1. GaAl2Sb3 (P3m1): DFT (LDA) V/N 28.2 Å3/atom